r2SCAN molecular dynamics gives the recoil ejection of S from the surface of monolayer of MoS2, then modified (S replaced by 2 O: 2.9 per nm²) (kick along the outward normal to the S atom, which has 4 S-Mo bonds to the surface and lies 2.17 Å below the highest atom, 1.40 nm² cell at 0 K, one trajectory after a recoil of 7.75 eV) a force pulling the S back (at 106.12 fs) of -0.01 eV/Å, a force pulling the S back (at 130.12 fs) of -0.19 eV/Å, a force pulling the S back (at 151.12 fs) of -0.02 eV/Å and a force pulling the S back (at 172.12 fs) of 0.03 eV/Å. PBEsol ΔSCF on r2SCAN+rVV10 geometries gives a C atom (in C2H5Ga; bonded to 2 H, C and Ga) of the adsorbed product of the step O-H* + O-GaEt2* → (O)2GaEt* + C2H6 (earlier: GaEt3 binds at O-H and loses Et as C2H6) on amorphous InGaZnO4 with 6.9 OH per nm² (coverage 0.86 per nm²) (remark: not checked against measurements; one small patch, and a learned potential made the glass; the surface is metastable, as it has a lower form; the product may have lower forms) a core-level C 1s binding-energy shift (relative to C bonded to 2 H, C and Ga in gaseous GaEt3) of -0.77 eV. HSE06 predicts that zinc replacing gallium complexed with the nitrogen vacancy in gallium(III) nitride (net spin 1 μB at charge +1 and 0 μB at charge 0) (remark: one charge is never the lowest (negative U)) has a transition level above valence band (+1/0) of 0.86 eV and a transition level below conduction band (+1/0) of 2.36 eV. HSE06 ΔSCF on r2SCAN+rVV10 geometries predicts that an N atom (in C4H10N; bonded to 2 C, and to Hf of the surface) of the adsorbed product of the step SiH2(NEt2)2 → SiH2(NEt2)* + NEt2* on clean monoclinic HfO2(-111) slab (coverage 0.76 per nm²) (remark: its lab check passed, but had no case like this; the product may have lower forms) has a core-level N 1s binding energy (from the vacuum level of the adsorbate-free surface, calibrated to one measured line) of 401.94 eV. PBEsol on HSE06 geometries gives nitrogen replacing oxygen complexed with silicon replacing zirconium in monoclinic zirconium oxide in P21/c (charge 0, spin 1/2, on the O site with 4 Zr at a mean 2.21 Å, about C1 symmetry, nucleus: Zr with 6 O at 2.03 to 2.26 Å and 1 N at 2.46 Å, 2.46 Å from the atom with the most spin) (remark: this charge is never the stable one; the isotropic part lacks core polarization) an axial ⁹¹Zr hyperfine coupling b (A∥ = a + 2b) of -3.04 MHz. r2SCAN predicts that Al diffusion along the Σ13 (510)[001] symmetric tilt grain boundary in fcc Cu (remark: this method missed its lab check) has a migration barrier of the pair of substitutional Al and a vacancy on Cu sites (along [001]) of 0.78 eV, a migration barrier of the pair of substitutional Al and a vacancy on Cu sites (along [1-50]) of 1.56 eV and a migration barrier of the Al interstitial or interstitialcy (along [001]) of 0.50 eV. r2SCAN on HSE06 geometries predicts that La on Zr's site next to N on O's site in ZrSiO4 in I41/amd (charge 0, spin 1, about Cs symmetry, nucleus: O with 1 Si at 1.61 Å, 1 Zr at 2.16 Å and 1 La at 2.34 Å, 2.76 Å from the atom with the most spin) (remark: the ground state is unsure; in a test radical the isotropic part was over 25% off the all-electron value) has an isotropic ¹⁷O hyperfine coupling a of -1.22 MHz and an axial ¹⁷O hyperfine coupling b (A∥ = a + 2b) of -1.17 MHz. DD-RSH-CAM gives interstitial Co in Al2SbAs in P-4m2 (an ordered alloy) (remark: a lower state may be missing; spin-orbit coupling matters here, and is left out; less sure for a partly filled d or f shell; a charge may not be stable; this method missed its lab check) a transition level above valence band (+2/+1) of 0.28 eV and a transition level below conduction band (+2/+1) of 1.15 eV. PBEsol predicts that diffusion of the pair of substitutional S and a vacancy on Si sites along the coincidence interface of tetragonal MoSi2(110) with Ti-terminated TiN(111) (matched at 4:9 surface cells, rotated by 0.1°, TiN strained by 0.9% and 0.6%) (remark: the same calculation in r2SCAN missed its lab check; an idealized interface) has a migration barrier (along [-111]) of 2.91 eV, a migration barrier (in the plane, perpendicular to [-111]) of 2.91 eV, a migration barrier in the easiest direction minus the bulk's of 1.79 eV and a migration barrier in the easiest direction minus the bulk's, plus the segregation energy of 0.06 eV. CCSD(T)//ωB97X-D3(BJ) predicts that dissociative electron attachment to gas-phase FeF2(CO)2 producing FeF2(CO)⁻ and CO (remark: not checked against measurements) has a thermochemical threshold energy at 0 K of -1.14 eV. r2SCAN+rVV10 gives the band of the Si-O stretch of O bonded to Mo and Si (the lower in wavenumber of 2 such; one mode per cell) at the reacting site before the step O-H* + (O)2MoCl3* → (O)3MoCl2* + HCl (earlier: MoCl5 binds at O-H and loses Cl as HCl, then the grafted group loses Cl as HCl to another O-H) on amorphous SiO2 surface with 4.1 OH groups per nm² (1.5 nm² cell) (remark: one small patch, and a learned potential made the glass) a mean length of the stretching bonds of 1.652 Å. rev-vdW-DF2 predicts that an ordered monolayer of the sulfonic acid C6H6O3S (R-SO3H → RSO3* + ½ H2, R = phenyl) on bare Rh(111) (remark: not checked against measurements; a small difference, which magnifies errors) has a reaction energy per added molecule (on going from 3.22 to 4.02 per nm², negative if favourable) of -2.0 eV and a reaction energy per added molecule (on going from 4.02 to 4.60 per nm², negative if favourable) of -1.1 eV. rev-vdW-DF2 gives a bilayer of SnSSe (S-Sn-Se from the bottom) on GaSe midway between AbbA BaC and AbbA CbA stacking (sites lettered from the bottom, anions in capitals, strained to a common lattice) (remark: not checked against measurements; sensitive to the choice of valence shells) an energy relative to AbbA BaC stacking of 13.43 meV per unit cell and an interlayer spacing between the facing atomic planes of 3.160 Å. PBEsol on HSE06 geometries gives yttrium replacing aluminum complexed with zinc replacing aluminum in α-aluminium oxide in R-3c (charge +1, spin 1, about C1 symmetry, nucleus: O with 3 Al at 1.89 to 2.11 Å, with the most spin) an isotropic ¹⁷O hyperfine coupling a of -12.1 MHz, an axial ¹⁷O hyperfine coupling b (A∥ = a + 2b) of -40.1 MHz, a quadrupole coupling eQVzz/h of ¹⁷O of -7.53 MHz and a net spin on the atom (in its Voronoi cell) of 0.518 electrons. rev-vdW-DF2 predicts that decomposition of H2* to 2 H* on Al-terminated NiAl(100) (remark: not checked against measurements) has a reaction energy (each species adsorbed separately) of -1.00 eV. transition-state theory on RPBE gives a single Cu adatom on one layer of pseudomorphic Ru on Ta(110) (remark: not checked against measurements; the clean slab's structure differs between functionals; the added element's arrangement is assumed; the prefactor is assumed, and may be tenfold off) a rate per path of exchange with a surface atom (25 °C) of 9300 s⁻¹, a rate per path of exchange with a surface atom (100 °C) of 690000 s⁻¹, a rate per path of exchange with a surface atom (250 °C) of 1e+08 s⁻¹ and a rate per path of exchange with a surface atom (400 °C) of 1.7e+09 s⁻¹. rev-vdW-DF2 gives H adatom on Si-terminated tetragonal WSi2(112) at a N(CH3)2 precoverage of 4.0 nm⁻² (1.24 nm² cell) (remark: this method missed its lab check on clean surfaces) a formation energy (against H2(g)) of -0.47 eV and a change in adsorption energy from the clean surface (positive if weaker) of 0.10 eV. harmonic transition-state theory on RPBE//rev-vdW-DF2 predicts that HCHO* → HCO* + H* on Ru(0001) already carrying 5.9 × 10¹⁴ Cl adatoms/cm² (1.02 nm² cell) has a log10 of the forward rate constant in s⁻¹ (200 °C) of 12.8, a log10 of the forward rate constant in s⁻¹ (300 °C) of 12.9, a log10 of the forward rate constant in s⁻¹ (400 °C) of 13.0 and a log10 of the backward rate constant in s⁻¹ (300 °C, per site at unit coverages) of 7.3. rev-vdW-DF2 gives an antiparallel bilayer of PtS2 sliding from AbC AcB to AbC BaC stacking (at +4% biaxial strain, sites lettered from the bottom, anions in capitals) (remark: not checked against measurements) a peak interlayer shear stress of 587 MPa. HISS gives near-interface N_O after H addition in a stack of amorphous Al2O3 on (001)-oriented bixbyite In2O3 (7.2 Å into the bixbyite In2O3 from interface 1) (remark: one site in one model; the defect moves or rebonds away from this site; an unsure charge correction; the passivant doesn't stay bonded at the defect; includes a wider rearrangement of the stack; its depth differs with its charge; not checked against measurements) a binding energy (positive if bound) relative to a free H atom (charge +5 before and after) of 4.68 eV and a binding energy (positive if bound) relative to a free H atom (Fermi level at mid-gap of bixbyite In2O3) of 3.87 eV. DD-r2SCAN + one-dimensional multiphonon theory with HSE06 coupling predicts that a substitutional gallium dopant complexed with a substitutional indium dopant in germanium (net spin 0 μB at charge 0 and 1 μB at charge -1) (remark: the pair isn't bound at some charges; from an extrapolated curve; near or past the s-wave limit, so it only shows fast capture; such values missed their lab check badly, and real capture can be far faster) has a direct multiphonon capture cross-section at 300 K (hole capture at charge -1) of 1.5e-13 cm². DD-r2SCAN predicts that carbon replacing sulfur in 2H-tungsten disulphide in P63/mmc (net spin 0 μB at charge 0 and 1 μB at charge -1) has a mass-weighted displacement ΔQ between the charge states (0/-1) of 0.81 amu^½ Å and a largest displacement of an atom between the charge states (0/-1) of 0.10 Å. optB88-vdW//rev-vdW-DF2 predicts that RuF5 on Al-terminated RuAl(100) with a preadsorbed CH3 density of 5.6 × 10¹⁴ cm⁻² (1.07 nm² cell) (remark: the same calculation in rev-vdW-DF2 missed its lab check on clean surfaces; the layer rearranges into a higher form than its reference, and a lower one may exist) has an adsorption energy (negative if bound) of -7.64 eV. binary-encounter-Bethe (BEB) theory on G0W0 levels//ωB97X-D3(BJ) gives gaseous ZrCl4(py) (name: tetrachloro(pyridine)zirconium) (remark: not checked against measurements) a total electron-impact ionization cross section at 12 eV of 0.631 Å², a total electron-impact ionization cross section at 15 eV of 4.75 Å², a total electron-impact ionization cross section at 20 eV of 11.9 Å², a total electron-impact ionization cross section at 30 eV of 21.8 Å², a total electron-impact ionization cross section at 50 eV of 29.5 Å² and a total electron-impact ionization cross section at 70 eV of 31.0 Å².